{"compound": "lithium ytterbium oxide (LiYbO2)", "space_group": "No. 141", "method": "r2SCAN", "formation energy from the elements [eV per atom]": -2.91}